Formula  Case  Functional  Remark  Result
gas-phase dissociation HfCl3(OSiH3)⁺ → HfCl3 + SiH3O⁺ (rearranged)  -  ωB97M-V//ωB97X-D3(BJ)  not checked against measurements  dissociation energy at 0 K 1.35 eV
cubic TiSrO3  interstitial Cl atom (Cl_i)  DD-RSH-CAM  the guest may have taken a host atom's site  nearest-neighbor Cl-Ti distance (charge state +1) 2.31 Å; nearest-neighbor Cl-Ti distance (charge state -1) 2.37 Å
asymmetric 50.1° grain boundary (2 -3 0)/(-2 8 -7) (Σ39) in CsCl-type RuAl  -  r2SCAN  -  largest interstitial site radius, center to nearest nucleus 2.15 Å
gas-phase dissociation SiEt2Cl → SiEt2 + Cl  -  PBE0-D3(BJ)//ωB97X-D3(BJ)  not checked against measurements  energy required to break the bond at T = 0 K 3.99 eV
amorphous In-Ga oxide (In:Ga = 3:1)  O atom (bonded to 3 In and 1 Ga at 1.87 to 2.21 Å), defect-free, quenched sample 4  HSE06 on r2SCAN geometries  such values missed their lab check; a learned potential made the glass; the sign means little, as η is near 1  C_Q(¹⁷O) 2.76 MHz
amorphous Ga-Zn oxide (Ga:Zn = 1:5)  Zn atom (bonded to 4 O; 3.88 Å from the defect) at interstitial H (charge -1; as H on metal; nearest metals Zn at 1.6 Å, Zn at 2.7 Å, Zn at 2.8 Å, Zn at 3.0 Å and Zn at 3.2 Å)  r2SCAN  such values missed their lab check; a learned potential made the glass; usually not the lowest form at this charge; includes a lasting rearrangement of the glass  C_Q (e²qQ/h) of ⁶⁷Zn 15.5 MHz; quadrupolar asymmetry 0.50
Si-doped antipolar o-ZrO2 (Pbca) with Si on 3.12% of cation sites and 3.12% of O sites vacant without charge compensation  fully relaxed Zr31SiO62 supercell, one special quasi-random structure  r2SCAN+rVV10  -  effective number of nearest neighbors of Si 2.0; average bond length of Si 1.756 Å; effective number of nearest neighbors of Zr 6.7; average bond length of Zr 2.146 Å; effective number of nearest neighbors of O 3.3; average bond length of O 2.133 Å
wurtzite-type AlN with magnesium substituted on 12.5% and tin on 12.5% of the cation sites  cell and ions relaxed to zero stress, one Al36Mg6Sn6N48 SQS cell, single ferroelectric domain  r2SCAN+rVV10  -  e33 (clamped-ion) -0.41 C/m2; internal-strain term of e33 2.04 C/m2; C33 at fixed internal atomic coordinates 429 GPa